Computed values

## bare Mo(110), surface Mo atom (bonded to 10 Mo, and to Cl of the adsorbate; level with the adsorbate-free surface's top heavy atom; one of 6 alike) beside reacted SiHCl3 (split into SiH (on Mo) and 3 × Cl (on Mo)), coverage 0.89 per nm²
r2SCAN ΔSCF on r2SCAN+rVV10 geometries results
remark: its lab check passed, but had no case like this; other products may be lower
Mo 3d5/2 binding energy (referenced to the Fermi level, calibrated to one measured line): 227.72 eV
ΔBE(Mo 3d5/2) vs. the substrate peak: -0.17 eV
initial-state component of the Mo 3d5/2 binding energy shift with respect to the substrate line: -0.04 eV
final-state contribution to the Mo 3d5/2 core-level shift relative to the substrate peak: -0.13 eV